First-principles data

We ran DFT-r2SCAN on Cu3Si [Pm-3n, No. 223] and found that its volume-normalized absorption cross section of a small nanosphere in water (400–700 nm) is 11 μm²/μm³ and its volume-normalized absorption cross section of a small nanosphere in water (700–1350 nm) is 3.9 μm²/μm³.
When BaSrCa2Pt [P4/mmm, No. 123] is calculated with DFT-r2SCAN, the volume-normalized absorption cross section of a small nanosphere in water (400–700 nm) is 44 μm²/μm³ and the volume-normalized absorption cross section of a small nanosphere in water (700–1350 nm) is 7.6 μm²/μm³.
When La2Ni4Ga3 [Cmce, No. 64] is calculated with DFT-r2SCAN, the volume-normalized absorption cross section of a small nanosphere in water (400–700 nm) is 15 μm²/μm³ and the volume-normalized absorption cross section of a small nanosphere in water (700–1350 nm) is 5.2 μm²/μm³.
We ran DFT-r2SCAN on NbCo2Zn [Fm-3m, No. 225] and found that its volume-normalized absorption cross section of a small nanosphere in water (400–700 nm) is 8.2 μm²/μm³ and its volume-normalized absorption cross section of a small nanosphere in water (700–1350 nm) is 3.3 μm²/μm³.
We ran DFT-r2SCAN on Sr2PdPt3Ga4 [P-4m2, No. 115] and found that its volume-normalized absorption cross section of a small nanosphere in water (400–700 nm) is 28 μm²/μm³ and its volume-normalized absorption cross section of a small nanosphere in water (700–1350 nm) is 5.0 μm²/μm³.
When MgIn4Sn [C2/c, No. 15] is calculated with DFT-r2SCAN, the volume-normalized absorption cross section of a small nanosphere in water (400–700 nm) is 4.6 μm²/μm³ and the volume-normalized absorption cross section of a small nanosphere in water (700–1350 nm) is 1.3 μm²/μm³.
We ran DFT-r2SCAN on RhPtGa3 [Immm, No. 71] and found that its volume-normalized absorption cross section of a small nanosphere in water (400–700 nm) is 16 μm²/μm³ and its volume-normalized absorption cross section of a small nanosphere in water (700–1350 nm) is 4.7 μm²/μm³.
When half-Heusler MnIrSb [F-43m] is calculated with DFT-r2SCAN, the volume-normalized absorption cross section of a small nanosphere in water (400–700 nm) is 12 μm²/μm³ and the volume-normalized absorption cross section of a small nanosphere in water (700–1350 nm) is 11 μm²/μm³.